Calculations on Ga₂SeSTe (Cc, no. 9) with SevenNet-l3i5 (machine-learned potential) yield a formation energy of -0.55 eV/atom.
Calculations on BaPbTi₂O₆ (P4mm, no. 99) with HSE06 yield a calculated band gap of 3.22 eV.
Calculations on InAsO4 (I41/a) with r2SCAN yield a volume of 10.9 Å³/atom.
With rVV10, we obtain for ordered Cd₀.₇₅Hg₀.₂₅S₀.₅Se₀.₅ (R3m, no. 160) (remark: doubtful: it includes the strain energy of another functional's geometry) a formation energy of -0.48 eV/atom.
With HSE06, we obtain for SnPb2O4 (P1) (+1.5% biaxial strain in the (001) plane) a calculated smallest direct gap of 2.905 eV.
With PBEsol, we obtain for CdPb₃SeTe₃ (R3m, no. 160) a volume of 30.4 Å³/atom.
With PET-OMAD-S (machine-learned potential), we obtain for ordered Cd₀.₅Zn₀.₅In₂O₄ (F4̄3m, no. 216) a lowest optical phonon at the zone centre (negative if imaginary) of 76.19 cm⁻¹, a mean lattice thermal conductivity at 300 K of 8.808 W/(m K) and a mean lattice thermal conductivity at 300 K with a single isotope of each element of 8.883 W/(m K).
Calculations on ordered Mg₀.₂Cd₀.₂Zn₀.₆O (Imm2, no. 44) with PBEsol yield a transverse speed of sound in a polycrystal of 2.486 km/s and an elastic Debye temperature of 359.5 K.
With MS1, we obtain for L1₁-ordered PtCu (+3% (112̄0) biaxial strain) a volume of 13.8 Å³/atom.
Calculations on rhombohedral potassium niobate (+1% (0001) biaxial strain) with HSE06 yield a calculated band gap of 3.62 eV.
Calculations on GaAlNAs (R3m) (on the lattice of GaAlNP) with PET-OMAD-S (machine-learned potential) (remark: without LO-TO splitting) yield a highest zone-center phonon frequency of 706 cm-1.
Calculations on Cd2Zn3Se4Te (Imm2) with r2SCAN yield a lowest optical phonon at the zone centre (negative if imaginary) of 33.82 cm⁻¹.
With MACE-MPA-0 (machine-learned potential), we obtain for Na2InSbIBr5 (P1) a formation energy of -1.11 eV/atom.
Calculations on Ca₂VO₃ (Immm, no. 71) (-0.8% uniaxial strain parallel to [010]) with r2SCAN+D3(BJ) yield a largest spin moment on one atom of 2.318 μB, an energy relative to the unstrained cell of 0.711 meV/atom and a uniaxial stress, positive in tension of -2.395 GPa.
Calculations on HfSn₂Se₆ (P3̄m1, no. 164) with HSE06+D3(BJ) yield a calculated band gap of 0.98 eV.
With r2SCAN+rVV10, we obtain for CsRb2InCl4 (P2/m) a volume of 35.8 Å³/atom.